amorphous In-Ga-Zn-O (In:Ga:Zn = 5:1:6), O atom (bonded to 1 In and 3 Zn; 3.26 Å from the defect) at an O vacancy (charge +2; the missing O was bonded to 2 In and 2 Zn; nearest metals Zn at 2.0 Å, Zn at 2.4 Å, In at 2.4 Å, In at 2.7 Å and Zn at 3.0 Å); r²SCAN (remark: such values missed their lab check; a learned potential made the glass); ¹⁷O C_Q -2.76 MHz; quadrupolar asymmetry 0.06
hexafluorobutadiene adsorbed on AlN(0001), with NH2 on three in four of the top Al atoms and NH3 on the rest, coverage 1.00 per nm², intact; r2SCAN+rVV10 (remark: the slab has an unscreened polarization field; at best metastable, as a reacted form is lower in r2SCAN+rVV10); minimum non-bonding separation of adsorbate C from surface H 2.72 Å
free-standing (110) slab of nonpolar orthorhombic (Pbcn) ZrO2 with 4 cation layers, indexed on a 5.0 × 5.6 × 5.2 Å cell, with 3 H2O taken up on each face per 39 Å² cell; LDA on r2SCAN+rVV10 geometries (remark: the same calculation in r2SCAN+rVV10 missed its lab check; the Pbcn crystal isn't quite a minimum; it may have no barrier to the lower form; only metastable); γ_surf (mean of both faces, relative to the crystal and free H2O at 0 K) -0.64 J m-2; binding energy per adsorbed H2O relative to the pristine film (negative for favorable binding) -1.710 eV
180°-twisted (antiparallel) ZrSe2 bilayer whose stacking slides from AbC AcB to AbC BaC, under a vertical pressure of 8 GPa, sites lettered from the bottom, anions in capitals; LDA (remark: not checked against measurements); 2D elastic stiffness constant C11 of the monolayer 70.2 N/m; 2D elastic stiffness constant C12 of the monolayer 13.5 N/m
the (102)[010] symmetric tilt grain boundary in θ-CuAl2; r²SCAN (remark: not checked against measurements; may include another fault beside the boundary); interfacial energy of the grain boundary 0.357 J m-2; interfacial excess volume per unit area -0.06 Å
IGZO [R3m, No. 160], selenium dopant on an oxygen site (Se_O), ordered model, (1 Ga + 3 Zn)-coordinated O site, neutral; HSE06 (remark: its small supercell probably lowers the symmetry); d_Se–Zn (3 nearest Zn) 2.31 Å; Se–Zn bond-stretching force constant (3 nearest Zn neighbours) 8.0 eV/Å²; shortest Se–Ga interatomic distance 2.35 Å; Se–Ga stretching force constant for the nearest Ga atom 7.9 eV/Å²
the gas-phase dissociation SnCl(OH)3⁺ → SnCl(OH)2⁺ + OH; ωB97M-V//ωB97X-D3(BJ) (remark: not checked against measurements); reaction energy for dissociation at 0 K 1.22 eV
H-terminated Si(100)-(2×1), one H per surface dimer atom, full inhibitor layer of aniline (bound by aniline → C6H6N* + H*, opening a bond of the surface), 1.18 nm² cell, 3.4 molecules per nm²; rev-vdW-DF2//r2SCAN+rVV10 (remark: r2SCAN+rVV10 missed its lab check on layers' densities and losses; this layer may not form); average reaction energy per molecule -0.55 eV; ΔEr of re-attaching the weakest-held molecule -0.43 eV
the gas-phase dissociative ionization e⁻ + Al(OEt)2 → Al(OEt)⁺ + OEt + 2 e⁻; ωB97M-V//ωB97X-D3(BJ) (remark: not checked against measurements; a structure keeps a stray imaginary mode); thermochemical threshold at 0 K 11.19 eV
asymmetric Σ3 (55-1)/(117) tilt boundary about [1-10] in face-centred cubic aluminum; PBEsol (remark: the same calculation in r2SCAN missed its lab check); specific grain boundary energy 0.333 J m-2
bare NiSi (010) substrate (Pnma axes, b < a, c), surface Ni atom (bonded to 4 Si, and to Cl of the adsorbate; 0.1 Å above the adsorbate-free surface's top heavy atom) beside intact adsorbed BCl3, coverage 0.89 per nm²; RPBE ΔSCF on r2SCAN+rVV10 geometries (remark: its lab check passed, but had no case like this; the thin slab distorts; the surface is metastable, as it has a lower form; its calibration, in a metal, may not carry over; at best metastable, as a reacted form is lower); Ni 2p3/2 core-level binding energy (CLBE, Fermi-level reference, aligned to one measured peak) 852.86 eV
gaseous Ir(acac)3⁻, anion of: tris(acetylacetonato)iridium; ωB97M-V//ωB97X-D3(BJ) (remark: the ion is at best metastable); spin multiplicity of the ground state 2
TiPtSi [Pnma, No. 62], r2SCAN structure, axes b < a < c; r2SCAN with spin–orbit coupling; Sharvin conductance per unit area through the (001) plane 0.0699 ×10¹⁵ S/m²; Sharvin conductance per unit area through the (100) plane 0.0588 ×10¹⁵ S/m²; Sharvin conductance per unit area through the (010) plane 0.0775 ×10¹⁵ S/m²; Sharvin conductance per unit area through the (110) plane 0.0741 ×10¹⁵ S/m²; Sharvin conductance per unit area through the (101) plane 0.0615 ×10¹⁵ S/m²; Sharvin conductance per unit area through the (011) plane 0.0762 ×10¹⁵ S/m²
α-quartz SiO2 [P3221], S on O's site next to Sn on Si's site, charge 0; r²SCAN; Bader charge of one Si atom 3.9 Å from the defect center 3.22 e; Bader charge of one Si atom 4.0 Å from the defect center 3.23 e
the gas-phase dissociative electron attachment e⁻ + InH2Cl → InH2⁻ + Cl; r2SCAN-D4//ωB97X-D3(BJ) (remark: not checked against measurements); thermochemical threshold at 0 K 2.86 eV
gas-phase reaction BH2F → BF + H2; rev-vdW-DF2//PBE0-D3(BJ) (remark: the same calculation in ωB97M-V missed its lab check on main-group barriers); activation enthalpy ΔH‡ at 298 K, one step 363.4 kJ mol⁻¹